Calculated properties

According to rev-vdW-DF2, SiCH₃ adsorbed on the Ru (0001) facet has a d_min(Si–Ru), adsorbate Si to surface Ru of 2.38 Å, a length of the C–H bond in the adsorbed state of 1.10 Å and a length of the C–Si bond in the adsorbed state of 1.88 Å.